PBE0-D3(BJ)//ωB97X-D3(BJ) gives the gas-phase dissociative ionization e⁻ + TiCl2(OEt) → TiCl2 + OEt⁺ (rearranged) + 2 e⁻ (remark: not checked against measurements) a thermodynamic energy threshold E_thr at 0 K of 10.80 eV.

r2SCAN+rVV10 predicts that B1-phase AlN with Sc occupying 33.3% of cation sites (relaxed lattice parameters and positions (zero stress), one Al₃₂Sc₁₆N₄₈ SQS, no configurational averaging) has an effective coordination number of Al of 5.9, a mean bond length around Al of 2.068 Å, an effective coordination number of Sc of 5.9, a mean bond length around Sc of 2.161 Å, an effective coordination number of N of 5.8 and a mean bond length around N of 2.095 Å.

transition-state theory on PBE0-D3(BJ) predicts that the gas-phase reaction Nb(NtBu)(OtBu)3 → Nb(NtBu)(OH)(OtBu)2 + Me2C=CH2 (remark: not checked against measurements) has a log10 of the first-order rate coefficient at the high-pressure limit, in s⁻¹, at 200 °C of -12.4, a log10 of the first-order rate coefficient at the high-pressure limit, in s⁻¹, at 300 °C of -7.7 and a log10 of the first-order rate coefficient at the high-pressure limit, in s⁻¹, at 400 °C of -4.4.

r2SCAN ΔSCF on r2SCAN+rVV10 geometries gives a C atom (bonded to 3 H and N; one of 8 alike) of intact adsorbed Zr(NMe2)4 on H_fcc/Ru(0001) at θ_H = 1 (areal coverage of 0.99 per square nanometer) (remark: not checked against measurements; partly dissociated, with a bond stretched by over 18%; a bond of the surface opens) a C 1s binding energy shift relative to C bonded to 3 H and N in gas-phase Zr(NMe2)4, with the work function of the adsorbate-free surface added of -0.70 eV, an initial-state part of the C 1s shift (relative to C bonded to 3 H and N in gaseous Zr(NMe2)4, after adding the adsorbate-free surface's work function) of 0.94 eV and a final-state (screening) part of the C 1s shift (relative to C bonded to 3 H and N in gaseous Zr(NMe2)4, after adding the adsorbate-free surface's work function) of -1.64 eV.

LC-ωPBE-D3(BJ)/SMD//B3LYP-D4 gives the reaction of NH₂OH, via its O atom, with the Ga₂O₃ cluster model Ga(OH)₂(H₂O)-OGa(OH)₂(H₂O) that breaks the Ga–O bond in aqueous solution (plus 3 explicit H2O, etchant conc. 1 M, route beginning with attachment of the incoming group to the metal) (remark: this method missed its lab check; the metal has fewer neighbors than in many solids, so may react far more easily than its film; the metal may hold too few waters; ωB97M-V's barriers on metals are below measured ones; forms with a further bridge, which can be much lower, were left out) an activation free energy at 25 °C (largest rise from the reactants or any earlier minimum) of 37.1 kJ/mol and a lg(k/s⁻¹) per bond from Eyring theory at 25 °C and c(etchant) = 1 mol/L of 6.3.

ωB97M-V//PBE0-D3(BJ) gives the gas-phase reaction Sb(NMe2) → Sb + NMe2 (remark: not checked against measurements; a ground state's spin is unsure) a bond strength as the dissociation enthalpy at T = 298 K of 184.5 kJ/mol, a reaction Gibbs free energy at 298 K and 1 bar of 149 kJ/mol, a reaction Gibbs free energy at 500 K and 1 bar of 125 kJ/mol and a reaction Gibbs free energy at 700 K and 1 bar of 101 kJ/mol.

rev-vdW-DF2//r2SCAN+rVV10 gives the reaction SiH2Cl* + H* → SiH2* + HCl(g) (elimination from an adsorbed fragment; the group's Cl leaves with the other site's H) at two bonded surface atoms (Ge-SiH2Cl and Ge-H) on H/Ge(110) surface, H-covered everywhere but the reaction site (cell cross-section 1.36 nm² parallel to the surface) (remark: not checked against measurements) a ΔE‡ of 1.86 eV.

DFT (PBEsol) predicts that Cu3 adsorbed on single-layer 1T-SnS₂ (lowest-energy geometry found, no chemical reaction with the support) (remark: the same calculation in r2SCAN+rVV10 missed its lab check; a much lower form may have been missed; rests on an intact structure that is metastable against reacting with the surface) has a binding energy per atom relative to isolated adatoms (positive = bound) of -0.56 eV, a single-atom removal energy, referenced to an isolated adatom on the surface of -1.30 eV, a per-atom energy with the bulk metal as zero of 1.28 eV and a cluster binding energy per atom with respect to atoms in vacuum (> 0 if bound) of 2.80 eV.

detailed balance with unit sticking on rev-vdW-DF2 predicts that HCl/Mo₃Si(110) (Si-terminated) (remark: this method missed its lab check on binding energies) has a log10(k_d/s⁻¹) for desorption at 200 °C of 11.6, a log10(k_d/s⁻¹) for desorption at 300 °C of 12.0 and a log10(k_d/s⁻¹) for desorption at 400 °C of 12.2.

r2SCAN ΔSCF on r2SCAN+rVV10 geometries gives a C atom (in C4H10Ga; bonded to 3 H and C; one of 2 alike) of reacted GaEt3 (split into C4H10Ga (on O) and C2H5 (on Mo)) on Mo(110), with half a layer of O in threefold hollows (2×1) (coverage 0.89 per nm²) (remark: not checked against measurements; other products may be lower) an initial-state part of the C 1s shift (relative to C bonded to 3 H and C in gaseous GaEt3, after adding the adsorbate-free surface's work function) of 1.15 eV.

ωB97M(2) with measured sublimation enthalpies and rev-vdW-DF2's formation energy of the solid gives the reaction 3/2 [RhCl3]2(g) + 17/2 SiH3N(CH3)2(g) → Rh3Si4(s) + 17/2 HN(CH3)2(g) + 9/2 SiCl2(g) + 17/2 H2(g) (remark: the same calculation in ωB97M-V missed its lab check) an enthalpy of reaction at 298 K of -9.68 eV.

B3LYP-D4/C-PCM gives the first transition state in the aqueous cleavage of the Si-Si bond of Si(SiH3)2(OH)-SiH3 (a cluster model of silicon) by OH⁻ with N(CH3)4⁺ (3 further explicit waters, etchant at 1 mol/L, its parts already together, associative path; at this point: Si-O forms) an internuclear distance of the scissile Si–Si bond to the leaving group of 2.378 Å, an absolute value of the imaginary frequency of 77 cm-1, a bond-forming Si–O distance of 2.487 Å and an angle between the incoming and leaving groups at the reaction center of 179 °.

ωB97M-V//ωB97X-D3(BJ) gives the fragmentation of gaseous SiF₂⁺ to SiF⁺ and a neutral F atom (remark: not checked against measurements) a dissociation energy at 0 K of 3.04 eV.

r2SCAN meta-GGA gives a hydroxyl's H at interstitial H (charge +1) in amorphous In-Ga oxide (In:Ga = 1:5) (remark: such values missed their lab check, which had only other elements; a learned potential made the glass; some sites include a lasting rearrangement of the glass) a ²H nuclear quadrupole coupling constant C_Q (mean absolute value, 8 sites) of 0.243 MHz, a ²H C_Q magnitude (min. of 8 sites) of 0.197 MHz, a ²H C_Q magnitude (max. of 8 sites) of 0.291 MHz, a standard deviation (1σ) of the magnitude of the ²H quadrupolar coupling constant C_Q over 8 sites of 0.033 MHz, a size of the quadrupole coupling C_Q of ²H (mean over the 4 sites where its O is bonded to 2 Ga) of 0.240 MHz and a magnitude of the ²H NQCC C_Q, 3-site average for O–H groups bound through O to 1 In and 1 Ga of 0.242 MHz.

RPBE//r2SCAN+rVV10 gives the reaction HCl(g) → Cl(surface) + 1/2 H2(g) on rearranged form of bare C54-TiSi2(001), after adsorbing 0.6 Cl per nm² (simulation cell with a 1.57 nm² cross-section parallel to the surface) (remark: not checked against measurements; a rebuilt layer, which a real surface needn't reach) an integral reaction energy at this coverage, averaged from zero coverage of -1.13 eV.

rev-vdW-DF2 with HSE06 band edges predicts that Mg on In's site in zinc-blende InAs [F-43m] (with the pure elements as reservoirs) (remark: not checked against measurements) has a formation energy with the Fermi level at midgap of -0.12 eV and a defect charge state q (E_F at midgap) of -1 e.